When MnO$_2$ in I4$_1$/amd (element: Li) is calculated with r2SCAN+U, the average binding energy E$_b$ of Li in the voids of the host lattice is 3.48 eV per atom, the average Li intercalation voltage is 3.48 V, the volume expansion upon Li insertion is 8.9 %, the lithium uptake in atoms per formula unit is 0.5 and the decomposition energy after filling with lithium (negative if stable) is 86 meV per atom.

We ran r2SCAN+U on CuNiF$_6$ in R$\bar{3}$ (element: Li) and found that its mean binding energy of Li in the voids is 6.14 eV per atom, its mean voltage on filling with Li is 6.14 V, its swelling on filling with Li is 7.8 %, its Li atoms taken up per formula unit is 1, its energy above rivals once filled with Li is 31 meV per atom and its mean voltage of filling it with Li is 6.14 V.

When CrO$_2$ in C2/m (element: Li) is calculated with r2SCAN+U, the mean binding energy of Li in the voids is 3.75 eV per atom, the mean voltage on filling with Li is 3.75 V, the swelling on filling with Li is 3.2 %, the energy above rivals once filled with Li is 20 meV per atom and the mean voltage of filling it with Li is 3.75 V.

We ran r2SCAN+U on PbMoF6 in R-3 (element: Li) and found that its mean binding energy of Li in the voids is 3.58 eV per atom, its mean voltage on filling with Li is 3.58 V, its swelling on filling with Li is 3.5 %, its energy above rivals once filled with Li is 33 meV per atom and its mean voltage of filling it with Li is 3.58 V.

When CoVO4 in Cmcm (element: Li) is calculated with r2SCAN+U+rVV10, the average binding energy E$_b$ of Li in the voids of the host lattice is 4.03 eV per atom, the average Li intercalation voltage is 4.03 V, the volume expansion upon Li insertion is 18.0 %, the lithium uptake in atoms per formula unit is 1 and the decomposition energy after filling with lithium (negative if stable) is 12 meV per atom.

We ran r2SCAN on alpha-V$_2$O$_5$ in Pmmn (element: Li) and found that its average binding energy E$_b$ of Li in the voids of the host lattice is 3.20 eV per atom, its average Li intercalation voltage is 3.20 V, its volume expansion upon Li insertion is 11.3 %, its lithium uptake in atoms per formula unit is 1 and its decomposition energy after filling with lithium (negative if stable) is 37 meV per atom.

When NaCrTi$_3$O$_8$ in Cm (element: Li) is calculated with r2SCAN+U, the average binding energy E$_b$ of Li in the voids of the host lattice is 1.28 eV per atom, the average Li intercalation voltage is 1.28 V, the volume expansion upon Li insertion is 2.8 %, the lithium uptake in atoms per formula unit is 1 and the decomposition energy after filling with lithium (negative if stable) is 41 meV per atom.